First-principles data

Q: What does r2SCAN+rVV10 give for a 4-atom Ru cluster on α-cristobalite SiO2(101) with 4.9 F per nm² (remark: this method missed its lab check; reactions weren't searched for, so a lower one may exist)?
A: The energy of the configuration with broken surface bonds relative to the lowest-energy intact one is -0.70 eV.